Calculated properties

Q: What does HSE06+D3 give for Tl4H4Te3Se (P1) (remark: doubtful: the cell and its end members may not have kept one structure)?
A: The ΔH_mix relative to TlHSe (P-1) and TlHTe (P-1) is 3.748 meV/atom.

Q: What does HSE06+D3 give for Tl4H4TeSe3 (P1)?
A: The ΔH_mix relative to TlHSe (P-1) and TlHTe (P-1) is 3.786 meV/atom.